DFT results

Formula & Space group & Theory & Volume [Å³ per atom] \\
\hline
Cs11BaYZr5As12 & P1 & r²SCAN & 40.2 \\
Ca3HgTi4O12 & P21/m & r2SCANh & 11.1 \\
Sn3GeO4 & P4mm & r²SCAN & 16.9 \\
CaY4ReIr2AlH24 & R3m & r²SCAN & 10.1 \\